HSE06 on r²SCAN geometries predicts that Te-doped InAs (F-43m, 6.25% of As sites substituted, 1.1×10²¹ cm⁻³) (regular array of uncharged dopant atoms, r2SCAN+rVV10-optimized cell of the undoped host, spin-orbit effects omitted) (remark: this method missed its lab check) has a calculated change in the band gap on doping (between the host-like band edges) of 0.034 eV. ωB97M-V//ωB97X-D3(BJ) predicts that the gas-phase dissociation Al(iBu)Cl2 → Al(iBu)Cl + Cl (remark: not checked against measurements) has a bond dissociation energy at 0 K of 5.18 eV. r2SCAN predicts that an O atom (bonded to 3 In; 3.80 Å from the defect) at interstitial H (charge -1; as a hydroxyl; nearest metals Zn at 2.4 Å, Ga at 2.6 Å, In at 2.6 Å, In at 2.7 Å and Ga at 2.9 Å) in low-density a-InGaZnO4 model with ρ = 5.24 g·cm⁻³ (remark: not checked against measurements; a learned potential made the glass; metals trap two of the electrons, and in HSE06 such forms are almost never as stable as charge +1; without the cell's charged background, about 0.2 eV higher per unit of positive charge; with the core hole its sign may differ) has an initial-state O 1s binding-energy shift (relative to its element's mean in the defect-free film) of -0.65 eV and an initial-state O 1s binding-energy shift (relative to the same atom without the defect) of -0.08 eV. harmonic transition-state theory on RPBE//rev-vdW-DF2 gives Hf(NH3)Cl4(ads) → Hf(NH2)Cl4(ads) + H(ads) on HfN(100) with mixed Hf/N termination (remark: the program warned about an electronic state; a much lower path may exist) a log10 of the forward rate constant in s⁻¹ (200 °C) of -4.7, a log10 of the forward rate constant in s⁻¹ (300 °C) of -1.8, a log10 of the forward rate constant in s⁻¹ (400 °C) of 0.3 and a log10 of the backward rate constant in s⁻¹ (300 °C, per site at unit coverages) of -8.6. a collision-limit estimate on ωB97M-V//PBE0-D3(BJ) predicts that the gas-phase reaction InF3(PMe3) → InF3 + PMe3 (remark: not checked against measurements) has a log10 of an upper bound on the high-pressure rate constant in s⁻¹ (200 °C) of 0.2, a log10 of an upper bound on the high-pressure rate constant in s⁻¹ (300 °C) of 3.2 and a log10 of an upper bound on the high-pressure rate constant in s⁻¹ (400 °C) of 5.3. harmonic transition-state theory on rev-vdW-DF2 predicts that HCO(ads) → CH(ads) + O(ads) on the Co(0001) surface (remark: this method missed its lab check on barriers) has a log10 of the forward rate constant in s⁻¹ (200 °C) of 6.3, a log10 of the forward rate constant in s⁻¹ (300 °C) of 7.5, a log10 of the forward rate constant in s⁻¹ (400 °C) of 8.3 and a log10 of the backward rate constant in s⁻¹ (300 °C, per site at unit coverages) of 0.4. CCSD(T)//PBE0-D3(BJ) gives the gas-phase reaction AlMeCl2(py) → AlMeCl2 + pyridine (py: pyridine) a bond dissociation enthalpy at 298 K of 147.2 kJ/mol. optB88-vdW//rev-vdW-DF2 predicts that CH2CHC(ads) → CHCHC(ads) + H(ads) on CoSi(100) with mixed Co/Si termination (remark: not checked against measurements) has a reaction energy (each species adsorbed separately) of 0.36 eV. harmonic transition-state theory on optB88-vdW//rev-vdW-DF2 predicts that the reaction Ni(tmeda)(C2H5)Cl* → Ni(tmeda)(C2H4)Cl* + H* on Al/Ni-terminated NiAl(110) (tmeda: tetramethylethylenediamine) (remark: the same calculation in rev-vdW-DF2 missed its lab check on barriers; a bond is so stretched that an adsorbate may be little more than its pieces) has a log10 of the backward rate constant in s⁻¹ (300 °C, per site at unit coverages) of -3.9. rev-vdW-DF2 predicts that a 4-monolayer-thick MoSe2 film stacked AbA/BcB/AbA/BcB from bottom to top (stacking written from the bottom layer up, anion sites capitalized, field-effect doping with two symmetric gates, 300 K electronic temperature, no relaxation upon doping) (remark: not checked against measurements) has a share of the carriers on layer 3 from the bottom with 1×10¹³ electrons per cm² of 0.37, a share of the carriers on layer 4 from the bottom with 1×10¹³ electrons per cm² of 0.15, a share of the carriers on layer 1 from the bottom with 3×10¹³ electrons per cm² of 0.23, a share of the carriers on layer 2 from the bottom with 3×10¹³ electrons per cm² of 0.26, a share of the carriers on layer 3 from the bottom with 3×10¹³ electrons per cm² of 0.32 and a share of the carriers on layer 4 from the bottom with 3×10¹³ electrons per cm² of 0.19. HSE06 gives an O vacancy with added Cl near the interface of amorphous Al2O3 on bixbyite In2O3(001) (7.3 Å into the bixbyite In2O3 from interface 1) (remark: one site in one model; not checked against measurements) a binding energy (positive if bound) relative to a free Cl atom (charge +1 before and after) of 2.75 eV, a binding energy (positive if bound) relative to a free Cl atom (Fermi level at the VBM of bixbyite In2O3) of 0.09 eV, a binding energy (positive if bound) relative to a free Cl atom (Fermi level at mid-gap of bixbyite In2O3) of 1.40 eV and a binding energy (positive if bound) relative to a free Cl atom (Fermi level at the CBM of bixbyite In2O3) of 2.70 eV. ωB97M-V/C-PCM//B3LYP-D4 predicts that Si–Br bond scission by HF2⁻(aq) in the Si(SiH3)3–Br cluster representing a halogen-etched Si surface (associative attack at 1 molar etchant, with 3 more water molecules included explicitly) (remark: this method missed its lab check) has a Gibbs energy of the intermediate relative to the separated reactants (adduct, 25 °C) of -31.8 kJ/mol and a Gibbs energy of the product complex relative to the separated reactants (25 °C) of -42.9 kJ/mol.